Computed values

ordered CdSiAs₀.₅P₁.₅ (C2, monoclinic), n-type conduction by r²SCAN + SOC -> Seebeck coefficient α for a doping density of 1e+18/cm³ at room temperature -369 μV K⁻¹, Seebeck coefficient α for a doping density of 1e+19/cm³ at room temperature -184 μV K⁻¹, Seebeck coefficient α for a doping density of 1e+20/cm³ at room temperature -80 μV K⁻¹, Seebeck coefficient α for a doping density of 1e+21/cm³ at room temperature -33 μV K⁻¹
Rb2Se3 (Cmc21) by r²SCAN+rVV10 -> specific heat capacity at constant volume cV (T = 298 K) 0.298 kJ/(kg K)
enstatite (magnesium metasilicate) by DFT-r2SCAN -> vibrational free energy at 50 K 93 meV atom⁻¹, vibrational free energy at 100 K 92 meV atom⁻¹, vibrational free energy at 200 K 87 meV atom⁻¹, vibrational free energy at 298 K 77 meV atom⁻¹, vibrational free energy at 600 K 14 meV atom⁻¹, vibrational free energy at 1000 K -122 meV atom⁻¹
In₄CdP₄S (R3m, rhombohedral), at a temperature of 300 K by r²SCAN+rVV10 -> κ_lat 20 W/m-K, phonon thermal conductivity of the isotopically pure crystal 21 W/m-K, polycrystalline lattice thermal conductivity (100 nm grain size) 8.0 W/m-K, phononic thermal diffusivity 14 mm²/s, isochoric heat capacity Cv 1.48 MJ/(m³ K), anharmonic phonon linewidth as a percentage of phonon frequency (weighted by heat capacity) 0.44
alpha-distrontium diphosphate, free holes by HSE06 + SOC -> Seebeck coefficient α for a doping density of 1e+18/cm³ at 600 K 721 μV K⁻¹, Seebeck coefficient α for a doping density of 1e+19/cm³ at 600 K 522 μV K⁻¹, Seebeck coefficient α for a doping density of 1e+20/cm³ at 600 K 324 μV K⁻¹, Seebeck coefficient α for a doping density of 1e+21/cm³ at 600 K 132 μV K⁻¹
PdMgSr₃O₆ (R-3c, rhombohedral) by DFT-r2SCAN -> high-frequency dielectric constant 4.38, ionic dielectric constant 7.68, RI 2.09, optical anisotropy Δn 0.072, normal-incidence reflectivity from ε∞ 0.125, αe 18.7 Å³ per formula unit
AlSnO₄B (Pnma, orthorhombic), at a temperature of 300 K by DFT-r2SCAN -> lattice thermal conductivity κL in the a direction 6.4 W/m-K, lattice contribution to the b-axis thermal conductivity 10 W/m-K, LTC along the c-axis 6.3 W/m-K
Pb₃(PO₄)₂ (trilead bis(orthophosphate)) (C2/c, monoclinic) by DFT-r2SCAN -> specific heat capacity at constant volume cV (T = 298 K) 0.289 kJ/(kg K)
CoPS (cobalt phosphosulphide) (Pbca, orthorhombic) by r²SCAN + SOC (remark: The undoped crystal's own electrons and holes change the coefficient by 10 μV/K or more up to 10¹⁸ per cm³ at 900 K, and the second set's often at heavier doping and lower temperature too. Those values hang on the gap, and on giving electrons and holes the same relaxation time. r2SCAN usually makes a gap too narrow. HSE06 gives these bands a gap of 1.88 eV) -> ni at 600 K 1.8e+15 cm^-3, ni at 900 K 2.3e+17 cm^-3
CHN₅O₃ (Cc, monoclinic) by r²SCAN+rVV10 -> centroid of the C-projected phonon DOS 945 1/cm, centroid of the H-projected phonon DOS 1593 1/cm, centroid of the N-projected phonon DOS 794 1/cm, centroid of the O-projected phonon DOS 488 1/cm
Al2TeSCl2 (Cm) by r²SCAN+rVV10 -> calculated smallest direct gap 2.77 eV, calculated band gap with SOC 2.70 eV
chopinite magnesium orthophosphate, n-type conduction by HSE06 + SOC -> Seebeck coefficient α for a doping density of 1e+18/cm³ at room temperature -395 μV K⁻¹, Seebeck coefficient α for a doping density of 1e+19/cm³ at room temperature -205 μV K⁻¹, Seebeck coefficient α for a doping density of 1e+20/cm³ at room temperature -64 μV K⁻¹
KN₃H₈ (C222₁, orthorhombic), free holes by r²SCAN + SOC (remark: The holes are so heavy that they may hop rather than move in bands, which the calculation assumes) -> highest power factor normalised by the relaxation time at room temperature 14 ×10¹⁰ W/(m K² s), highest power factor normalised by the relaxation time at 600 K 15 ×10¹⁰ W/(m K² s), highest power factor normalised by the relaxation time at 900 K 14 ×10¹⁰ W/(m K² s)
CdTm₂S₄ (Fd-3m, cubic), at a temperature of 300 K by DFT-r2SCAN -> percentage ratio of third-order to harmonic forces under classical thermal sampling 20, 4ph percentage of the scattering rate of heat-carrying modes 10, percentage of κ_lat carried by phonon coherences 3
RhCaBa₃O₆ (R-3c, rhombohedral) by DFT-r2SCAN -> formation energy per atom -2.52 eV atom⁻¹
BiLaO₂Se (P2₁/m, monoclinic), at a temperature of 300 K by DFT-r2SCAN -> frequency ω at which the normalized cumulative κL of 100 nm grains reaches 50% 55 1/cm, frequency ω at which the normalized cumulative κL of 100 nm grains reaches 90% 316 1/cm
In₂AuCa (Cmcm, orthorhombic) by PBEsol + SOC -> phonon energy at 50% accumulation of the 77 K electrical resistivity 8.7 meV
ordered AlSb₀.₅P₀.₅ (P-4m2, tetragonal), at a temperature of 600 K by r²SCAN+rVV10 -> lattice thermal conductivity κL in the a direction 20 W/m-K, lattice contribution to the b-axis thermal conductivity 20 W/m-K, LTC along the c-axis 14 W/m-K
InTe (indium(II) telluride) (R-3m, rhombohedral), at a temperature of 300 K by r²SCAN+rVV10 -> frequency ω at which the normalized cumulative κL of 100 nm grains reaches 50% 37 1/cm, frequency ω at which the normalized cumulative κL of 100 nm grains reaches 90% 66 1/cm
Sn₂CuAs₃ (Cc, monoclinic) by r²SCAN+rVV10 -> square root of the per-axis mean-square displacement (MSD) of Cu at 298 K 0.118 angstrom, square root of the per-axis mean-square displacement (MSD) of Sn at 298 K 0.104 angstrom, square root of the per-axis mean-square displacement (MSD) of As at 298 K 0.103 angstrom
Pb₂O₃ (dilead trioxide) (R-3, rhombohedral), n-type conduction by HSE06 + SOC -> Seebeck coefficient α for a doping density of 1e+18/cm³ at 600 K -620 μV K⁻¹, Seebeck coefficient α for a doping density of 1e+19/cm³ at 600 K -423 μV K⁻¹, Seebeck coefficient α for a doping density of 1e+20/cm³ at 600 K -229 μV K⁻¹, Seebeck coefficient α for a doping density of 1e+21/cm³ at 600 K -74 μV K⁻¹
ScSeS (C2/m), at 300 K by DFT-r2SCAN -> frequency below which phonons contribute 50% of κL 60 1/cm, frequency below which phonons contribute 90% of κL 165 1/cm
Rb2LiNiCl6 (P-3m1) by r²SCAN+U+rVV10 (remark: may be too low, without LO-TO splitting) -> max. phonon frequency 357 1/cm
Cs₃SbSe₃ (P2₁3, cubic) by r²SCAN+rVV10 (remark: without LO-TO splitting) -> maximum zone-center phonon frequency (no LO-TO splitting) 220 1/cm